First-principles data

BEEF-vdW predicts that tantalum at the germanium position in Ni2Ge in P63/mmc (1 in 12) has an electronic density of states near the Fermi level (within about 0.4 eV) of 0.596 states/eV per atom.